Calculated properties

At the G0W0@ωB97X-D3(BJ)//ωB97X-D3(BJ) level, gaseous InH(OH)2 (name: hydridodihydroxoindium) (remark: not checked against measurements) shows a vertical ionization energy from occupied level 8 (counted from the HOMO, degenerate levels as one) of 25.3 eV and a vertical ionization energy from occupied level 9 (counted from the HOMO, degenerate levels as one) of 30.0 eV. At the G0W0@ωB97X-D3(BJ)//ωB97X-D3(BJ) level, gaseous InMe2(iPr) (name: isopropyldimethylindium) (remark: not checked against measurements) shows a vertical ionization energy from occupied level 8 (counted from the HOMO, degenerate levels as one) of 15.0 eV, a vertical ionization energy from occupied level 9 (counted from the HOMO, degenerate levels as one) of 18.6 eV, a vertical ionization energy from occupied level 10 (counted from the HOMO, degenerate levels as one) of 21.3 eV, a vertical ionization energy from occupied level 11 (counted from the HOMO, degenerate levels as one) of 22.1 eV, a vertical ionization energy from occupied level 12 (counted from the HOMO, degenerate levels as one) of 23.5 eV and a vertical ionization energy from occupied level 13 (counted from the HOMO, degenerate levels as one) of 23.7 eV.